Crystal & System & Theory & Remark & Vacancy-mechanism activation energy referenced to Ta self-diffusion, ΔE$_{m}$ − E$_{b}$ with E$_{b}$ positive for attraction [eV] \\
\hline
amorphous Ta$_{4}$N with one Ta atom replaced by Li & mean over sites & RPBE on r2SCAN geometries & not checked against measurements; a learned potential made the glass; only 1 site gave a value; sites were chosen for an easy hop of the host's atom & -1.09 \\
In on Ta's site in amorphous Ni50Ta50 & mean over sites & RPBE on r2SCAN geometries & the same calculation in r2SCAN missed its lab check; a learned potential made the glass; only 2 sites gave a value; sites were chosen for an easy hop of the host's atom & -0.71 \\